Simulation summary

At the r2SCAN level, M-type LuTaO4 [C2/c] (gap: HSE06, wavelength: 589, thickness: 500) shows a theoretical Kane energy EP of the lowest direct interband transition of 0.00 eV.

According to r2SCAN+rVV10, KZnAs [P63/mmc] (gap: HSE06, wavelength: 800, thickness: 500) has a theoretical Kane energy EP of the lowest direct interband transition of 8.52 eV.

At the r2SCAN level, Ca3As4 [Fdd2] (gap: G0W0, wavelength: 589, thickness: 500) shows a theoretical Kane energy EP of the lowest direct interband transition of 1.15 eV.

According to r2SCAN, LuYO3 [Cm] (gap: HSE06, wavelength: 589, thickness: 500) has a theoretical Kane energy EP of the lowest direct interband transition of 0.01 eV.

According to r2SCAN+U, KCuMn2O6 [C2/m] (gap: HSE06, wavelength: 589, thickness: 500) has a theoretical Kane energy EP of the lowest direct interband transition of 0.07 eV.

According to r2SCAN+rVV10, monoclinic MgSr₂P₂ [P2₁/c] (gap: HSE06, wavelength: 589, thickness: 500) has a theoretical Kane energy EP of the lowest direct interband transition of 0.00 eV.

According to r2SCAN+rVV10, tetragonal Na₂Sr(OH)₂S·6H₂O [P4mm] (gap: HSE06, wavelength: 589, thickness: 500) has a theoretical Kane energy EP of the lowest direct interband transition of 1.07 eV.

At the r2SCAN+rVV10 level, Cu3PSeS3 [Pmn21] (gap: HSE06, wavelength: 589, thickness: 500) shows a theoretical Kane energy EP of the lowest direct interband transition of 0.94 eV.